Relaxed structures from a DFT study of H2O adsorbed on Si-terminated MnP-type RhSi(011) (axes b < a < c) precovered with 12.6 Si per nm²

They can include metastable forms and reference structures, such as a clean host or a free molecule. Learned potentials proposed many of the starting structures, and made any amorphous part.

A slab (H2ORh48Si68), relaxed in rev-vdW-DF2 with the first 48 atoms held:
119
Lattice="13.2151 0 0 -5.5688 11.9845 0 0 0 25" pbc="T T F"
Si 12.645 1.027 6
Si 5.431 1.414 6
Si 7.949 4.023 6
Si 0.735 4.41 6
Si 3.253 7.019 6
Si 9.255 7.406 6
Si -1.443 10.016 6
Si 4.559 10.403 6
Rh 10.353 0.718 6.726
Rh 1.421 2.201 6.726
Rh 5.657 3.714 6.726
Rh 9.94 5.197 6.726
Rh 0.961 6.71 6.726
Rh 5.244 8.194 6.726
Rh -3.735 9.707 6.726
Rh 0.548 11.19 6.726
Rh 3.475 0.243 6.992
Rh 7.711 1.756 6.992
Rh -1.221 3.239 6.992
Rh 3.015 4.752 6.992
Rh 7.298 6.235 6.992
Rh -1.681 7.748 6.992
Rh 2.602 9.231 6.992
Rh 6.838 10.744 6.992
Si 3.701 2.543 7.718
Si 9.702 2.93 7.718
Si -0.995 5.539 7.718
Si 5.006 5.926 7.718
Si 7.524 8.535 7.718
Si 0.31 8.922 7.718
Si 2.828 11.531 7.718
Si -4.386 11.918 7.718
Si 0.161 2.173 8.795
Si 6.162 2.559 8.795
Si 8.68 5.169 8.795
Si 1.466 5.556 8.795
Si 3.984 8.165 8.795
Si -3.23 8.552 8.795
Si -0.712 11.161 8.795
Si 5.289 11.548 8.795
Rh 6.848 0.35 9.521
Rh 11.084 1.863 9.521
Rh 2.152 3.346 9.521
Rh 6.388 4.859 9.521
Rh -2.544 6.343 9.521
Rh 1.692 7.856 9.521
Rh 5.975 9.339 9.521
Rh -3.004 10.852 9.521
Rh 4.213 1.403 9.789
Rh 8.457 2.927 9.811
Rh -0.473 4.405 9.797
Rh 3.756 5.9 9.8
Rh 8.051 7.409 9.799
Rh -0.944 8.912 9.792
Rh 3.354 10.396 9.763
Rh 7.582 11.917 9.807
Si 9.112 0.706 10.543
Si 1.941 1.086 10.514
Si 4.444 3.688 10.516
Si 10.451 4.093 10.489
Si -0.281 6.71 10.527
Si 5.768 7.053 10.536
Si 8.247 9.716 10.488
Si 1.077 10.073 10.455
Si 5.615 0.408 11.574
Si 11.62 0.801 11.588
Si 0.964 3.407 11.605
Si 6.947 3.799 11.642
Si 9.472 6.383 11.623
Si 2.279 6.776 11.57
Si 4.77 9.456 11.552
Si -2.464 9.761 11.594
Rh 2.496 9.108 12.311
Rh 3.317 0.081 12.359
Rh 7.637 1.577 12.389
Rh -1.361 3.078 12.365
Rh 7.151 6.105 12.435
Rh -1.738 7.567 12.44
Rh 2.95 4.584 12.456
Rh 8.794 8.578 12.542
Rh -0.208 10.062 12.455
Rh 6.789 10.652 12.454
Rh 0.694 1.151 12.63
Rh 4.979 2.587 12.612
Rh 9.204 4.086 12.568
Rh 0.304 5.568 12.614
Rh 4.5 7.129 12.721
Rh 4.101 11.578 12.662
Si 6.473 8.377 13.069
Si 1.688 11.338 13.224
Si 5.229 4.898 13.285
Si -2.043 5.344 13.33
Si 0.56 7.923 13.258
Si -4.11 10.875 13.325
Si 9.976 1.866 13.391
Si 2.68 2.348 13.354
Si -0.574 2.198 14.411
Si 2.873 7.811 14.417
Si 6.463 1.522 14.52
Si 1.94 5.467 14.458
Si 5.53 10.388 14.547
Si 7.713 7.01 14.736
Si 3.158 10.168 14.731
Si -2.001 11.482 14.732
Si 9.002 4.998 14.837
Si 7.334 11.866 14.838
Si -0.226 4.479 14.934
Si -1.812 7.818 14.916
Si 8.512 2.687 15.009
Si -3.952 8.719 14.998
Si -0.386 9.786 14.989
Si 4.119 1.744 15.18
O 5.375 4.713 15.199
Si 5.442 7.962 15.226
H 4.87 3.925 15.575
H 5.166 5.546 15.702
Si 1.337 11.312 15.786
Si -2.102 5.634 15.886
Si -3.995 10.872 15.94

A slab (H2ORh48Si68), relaxed in rev-vdW-DF2 with the first 48 atoms held:
119
Lattice="13.2151 0 0 -5.5688 11.9845 0 0 0 25" pbc="T T F"
Si 12.645 1.027 6
Si 5.431 1.414 6
Si 7.949 4.023 6
Si 0.735 4.41 6
Si 3.253 7.019 6
Si 9.255 7.406 6
Si -1.443 10.016 6
Si 4.559 10.403 6
Rh 10.353 0.718 6.726
Rh 1.421 2.201 6.726
Rh 5.657 3.714 6.726
Rh 9.94 5.197 6.726
Rh 0.961 6.71 6.726
Rh 5.244 8.194 6.726
Rh -3.735 9.707 6.726
Rh 0.548 11.19 6.726
Rh 3.475 0.243 6.992
Rh 7.711 1.756 6.992
Rh -1.221 3.239 6.992
Rh 3.015 4.752 6.992
Rh 7.298 6.235 6.992
Rh -1.681 7.748 6.992
Rh 2.602 9.231 6.992
Rh 6.838 10.744 6.992
Si 3.701 2.543 7.718
Si 9.702 2.93 7.718
Si -0.995 5.539 7.718
Si 5.006 5.926 7.718
Si 7.524 8.535 7.718
Si 0.31 8.922 7.718
Si 2.828 11.531 7.718
Si -4.386 11.918 7.718
Si 0.161 2.173 8.795
Si 6.162 2.559 8.795
Si 8.68 5.169 8.795
Si 1.466 5.556 8.795
Si 3.984 8.165 8.795
Si -3.23 8.552 8.795
Si -0.712 11.161 8.795
Si 5.289 11.548 8.795
Rh 6.848 0.35 9.521
Rh 11.084 1.863 9.521
Rh 2.152 3.346 9.521
Rh 6.388 4.859 9.521
Rh -2.544 6.343 9.521
Rh 1.692 7.856 9.521
Rh 5.975 9.339 9.521
Rh -3.004 10.852 9.521
Rh 4.213 1.403 9.787
Rh 8.457 2.928 9.813
Rh -0.471 4.406 9.799
Rh 3.756 5.9 9.805
Rh 8.05 7.407 9.802
Rh -0.944 8.911 9.792
Rh 3.353 10.396 9.764
Rh 7.583 11.919 9.802
Si 9.112 0.706 10.543
Si 1.94 1.089 10.513
Si 4.441 3.69 10.515
Si 10.452 4.093 10.489
Si -0.28 6.711 10.529
Si 5.771 7.051 10.539
Si 8.245 9.717 10.483
Si 1.077 10.072 10.455
Si 5.615 0.407 11.572
Si 11.623 0.806 11.585
Si 0.971 3.414 11.61
Si 6.946 3.803 11.643
Si 9.468 6.383 11.624
Si 2.279 6.775 11.574
Si 4.769 9.451 11.551
Si -2.466 9.758 11.592
Rh 2.495 9.105 12.315
Rh 3.315 0.077 12.355
Rh 7.64 1.579 12.393
Rh -1.36 3.081 12.366
Rh -1.742 7.565 12.436
Rh 6.792 10.653 12.431
Rh 2.955 4.59 12.483
Rh 7.153 6.106 12.464
Rh 8.79 8.578 12.536
Rh -0.208 10.063 12.452
Rh 0.695 1.152 12.632
Rh 4.976 2.579 12.594
Rh 9.205 4.088 12.571
Rh 0.305 5.573 12.621
Rh 4.504 7.13 12.713
Rh 4.106 11.579 12.665
Si 6.469 8.388 13.088
Si 1.692 11.333 13.219
Si 5.228 4.899 13.285
Si -2.039 5.345 13.331
Si 0.56 7.93 13.268
Si -4.114 10.873 13.317
Si 9.981 1.868 13.387
Si 2.683 2.344 13.354
Si -0.571 2.201 14.414
Si 2.906 7.81 14.431
Si 6.46 1.494 14.513
Si 1.938 5.49 14.468
Si 5.54 10.388 14.528
Si 3.163 10.171 14.725
Si -1.984 11.438 14.71
Si 8.984 4.991 14.833
Si 7.682 7.008 14.773
Si 7.341 11.868 14.834
Si -0.226 4.485 14.941
Si -1.84 7.8 14.913
Si 8.504 2.67 15.012
Si -3.974 8.708 14.998
Si -0.373 9.737 14.992
Si 4.123 1.702 15.164
O 5.345 4.709 15.217
Si 5.414 7.961 15.251
H 4.994 3.812 15.528
H 6.272 4.802 15.556
Si 1.337 11.292 15.791
Si -2.12 5.622 15.891
Si -3.989 10.863 15.931

A slab (H2ORh48Si68), relaxed in rev-vdW-DF2 with the first 48 atoms held:
119
Lattice="13.2151 0 0 -5.5688 11.9845 0 0 0 25" pbc="T T F"
Si 12.645 1.027 6
Si 5.431 1.414 6
Si 7.949 4.023 6
Si 0.735 4.41 6
Si 3.253 7.019 6
Si 9.255 7.406 6
Si -1.443 10.016 6
Si 4.559 10.403 6
Rh 10.353 0.718 6.726
Rh 1.421 2.201 6.726
Rh 5.657 3.714 6.726
Rh 9.94 5.197 6.726
Rh 0.961 6.71 6.726
Rh 5.244 8.194 6.726
Rh -3.735 9.707 6.726
Rh 0.548 11.19 6.726
Rh 3.475 0.243 6.992
Rh 7.711 1.756 6.992
Rh -1.221 3.239 6.992
Rh 3.015 4.752 6.992
Rh 7.298 6.235 6.992
Rh -1.681 7.748 6.992
Rh 2.602 9.231 6.992
Rh 6.838 10.744 6.992
Si 3.701 2.543 7.718
Si 9.702 2.93 7.718
Si -0.995 5.539 7.718
Si 5.006 5.926 7.718
Si 7.524 8.535 7.718
Si 0.31 8.922 7.718
Si 2.828 11.531 7.718
Si -4.386 11.918 7.718
Si 0.161 2.173 8.795
Si 6.162 2.559 8.795
Si 8.68 5.169 8.795
Si 1.466 5.556 8.795
Si 3.984 8.165 8.795
Si -3.23 8.552 8.795
Si -0.712 11.161 8.795
Si 5.289 11.548 8.795
Rh 6.848 0.35 9.521
Rh 11.084 1.863 9.521
Rh 2.152 3.346 9.521
Rh 6.388 4.859 9.521
Rh -2.544 6.343 9.521
Rh 1.692 7.856 9.521
Rh 5.975 9.339 9.521
Rh -3.004 10.852 9.521
Rh 4.214 1.4 9.783
Rh 8.452 2.928 9.816
Rh -0.474 4.404 9.803
Rh 3.762 5.915 9.815
Rh 8.056 7.4 9.788
Rh -0.949 8.91 9.787
Rh 3.343 10.39 9.766
Rh 7.589 11.931 9.762
Si 9.1 0.704 10.539
Si 1.94 1.083 10.514
Si 4.448 3.688 10.527
Si 10.451 4.091 10.488
Si -0.289 6.716 10.52
Si 5.804 7.052 10.501
Si 8.248 9.715 10.463
Si 1.07 10.066 10.477
Si 4.744 9.38 11.546
Si 5.618 0.391 11.58
Si 11.616 0.795 11.571
Si 0.941 3.387 11.599
Si 9.439 6.372 11.63
Si 2.235 6.762 11.572
Si -2.487 9.746 11.603
Si 6.935 3.806 11.664
Rh 6.766 10.612 12.233
Rh 2.482 9.086 12.344
Rh 3.318 0.099 12.373
Rh 7.623 1.554 12.408
Rh -1.372 3.055 12.369
Rh 2.915 4.548 12.424
Rh 7.153 6.114 12.441
Rh -1.78 7.542 12.407
Rh 4.482 7.059 12.546
Rh 8.731 8.555 12.525
Rh -0.231 10.056 12.458
Rh 0.68 1.124 12.634
Rh 4.981 2.582 12.614
Rh 9.201 4.063 12.555
Rh 0.273 5.565 12.6
Rh 4.099 11.541 12.638
Si 1.702 11.285 13.247
Si 2.659 2.338 13.345
Si 5.212 4.842 13.34
Si -2.059 5.328 13.337
Si 0.553 7.921 13.306
Si 6.39 8.397 13.26
Si -4.157 10.844 13.279
Si 9.974 1.822 13.37
Si -0.549 2.208 14.416
Si 1.918 5.49 14.403
Si 5.592 10.413 14.387
Si 3.056 7.704 14.46
Si 6.468 1.426 14.55
Si -1.921 11.221 14.621
Si 3.245 10.061 14.733
Si 7.366 11.885 14.833
Si -0.212 4.487 14.943
Si 9.016 4.877 14.86
Si 7.601 6.776 14.868
Si -1.998 7.737 14.88
Si 4.114 1.518 15.048
Si 8.515 2.581 15.014
Si 5.182 6.468 15.027
Si 9.049 8.607 14.995
Si -0.326 9.491 15.03
Si 1.371 11.146 15.791
Si -2.13 5.576 15.898
Si -3.984 10.777 15.866
H 1.253 6.745 17.011
O 1.037 7.624 17.373
H 1.536 7.676 18.206

A slab (Rh48Si68), relaxed in rev-vdW-DF2 with the first 48 atoms held:
116
Lattice="13.2151 0 0 -5.5688 11.9845 0 0 0 25" pbc="T T F"
Si 12.645 1.027 6
Si 5.431 1.414 6
Si 7.949 4.023 6
Si 0.735 4.41 6
Si 3.253 7.019 6
Si 9.255 7.406 6
Si -1.443 10.016 6
Si 4.559 10.403 6
Rh 10.353 0.718 6.726
Rh 1.421 2.201 6.726
Rh 5.657 3.714 6.726
Rh 9.94 5.197 6.726
Rh 0.961 6.71 6.726
Rh 5.244 8.194 6.726
Rh -3.735 9.707 6.726
Rh 0.548 11.19 6.726
Rh 3.475 0.243 6.992
Rh 7.711 1.756 6.992
Rh -1.221 3.239 6.992
Rh 3.015 4.752 6.992
Rh 7.298 6.235 6.992
Rh -1.681 7.748 6.992
Rh 2.602 9.231 6.992
Rh 6.838 10.744 6.992
Si 3.701 2.543 7.718
Si 9.702 2.93 7.718
Si -0.995 5.539 7.718
Si 5.006 5.926 7.718
Si 7.524 8.535 7.718
Si 0.31 8.922 7.718
Si 2.828 11.531 7.718
Si -4.386 11.918 7.718
Si 0.161 2.173 8.795
Si 6.162 2.559 8.795
Si 8.68 5.169 8.795
Si 1.466 5.556 8.795
Si 3.984 8.165 8.795
Si -3.23 8.552 8.795
Si -0.712 11.161 8.795
Si 5.289 11.548 8.795
Rh 6.848 0.35 9.521
Rh 11.084 1.863 9.521
Rh 2.152 3.346 9.521
Rh 6.388 4.859 9.521
Rh -2.544 6.343 9.521
Rh 1.692 7.856 9.521
Rh 5.975 9.339 9.521
Rh -3.004 10.852 9.521
Rh 4.209 1.395 9.78
Rh 8.459 2.922 9.815
Rh -0.47 4.408 9.8
Rh 3.758 5.901 9.819
Rh 8.053 7.41 9.798
Rh -0.946 8.914 9.793
Rh 3.353 10.397 9.765
Rh 7.583 11.92 9.808
Si 1.945 1.083 10.523
Si 4.441 3.676 10.524
Si 10.458 4.091 10.487
Si -0.283 6.715 10.532
Si 5.772 7.064 10.522
Si 8.245 9.72 10.486
Si 1.073 10.078 10.462
Si 9.109 0.703 10.555
Si 5.62 0.432 11.58
Si 11.622 0.803 11.591
Si 0.965 3.418 11.605
Si 6.976 3.787 11.622
Si 9.479 6.387 11.621
Si 2.262 6.779 11.574
Si 4.771 9.455 11.555
Si -2.46 9.783 11.601
Rh 2.49 9.11 12.308
Rh 3.337 0.123 12.412
Rh 7.64 1.586 12.426
Rh -1.355 3.079 12.37
Rh 7.164 6.111 12.43
Rh -1.747 7.568 12.435
Rh 2.937 4.592 12.491
Rh 8.792 8.579 12.529
Rh -0.211 10.07 12.453
Rh 6.788 10.649 12.452
Rh 0.694 1.146 12.633
Rh 9.214 4.087 12.563
Rh 0.297 5.579 12.627
Rh 4.995 2.622 12.663
Rh 4.499 7.133 12.687
Rh 4.105 11.58 12.67
Si 5.247 4.913 13.136
Si 6.477 8.377 13.095
Si 1.685 11.337 13.234
Si -2.043 5.347 13.34
Si 0.556 7.943 13.283
Si -4.108 10.869 13.325
Si 9.99 1.864 13.4
Si 2.655 2.363 13.366
Si -0.563 2.195 14.417
Si 2.899 7.808 14.422
Si 1.924 5.498 14.476
Si 6.462 1.495 14.562
Si 5.546 10.354 14.556
Si 3.168 10.165 14.721
Si -1.966 11.336 14.714
Si 8.986 4.964 14.841
Si 7.647 6.94 14.791
Si 7.34 11.854 14.836
Si -0.229 4.48 14.946
Si -1.888 7.769 14.915
Si 8.508 2.657 15.017
Si -4.025 8.668 14.997
Si -0.349 9.644 15.001
Si 4.108 1.62 15.087
Si 5.4 7.892 15.235
Si 1.33 11.261 15.792
Si -2.128 5.598 15.898
Si -3.995 10.822 15.928
